[LAK on r2SCAN geometries] reduced-density amorphous InGaZnO4 (ρ = 4.75 g cm⁻³), O atom (neighbours Ga at 1.90 Å (which has 4 O), Zn at 2.00 Å (4 O), In at 2.21 Å (5 O), In at 2.51 Å (5 O); 2.5 Å from the defect) at interstitial H (charge -1; as H on metal; nearest metals Ga at 1.6 Å, Ga at 2.0 Å, Ga at 2.8 Å, Zn at 3.3 Å and In at 3.4 Å) (remark: such values missed their lab check; a learned potential made the glass; usually not the lowest form at this charge): quadrupole coupling C_Q of ¹⁷O = 3.10 MHz, field-gradient asymmetry η = 0.70